Simulation summary

| Compound | Symmetry | Theory | Gap slope with pressure [meV/GPa] | Calculated gap slope with log volume [eV] | Calculated least direct gap slope with log volume [eV] | Log moment slope with log volume | Hydrostatic bulk modulus [GPa] |
|---|---|---|---|---|---|---|---|
| magnesium nickel cobalt oxide MgNiCo3O8 | #166 | r2SCAN+U | -35.6 | 3.57 | 3.42 | 0.80 | 100 |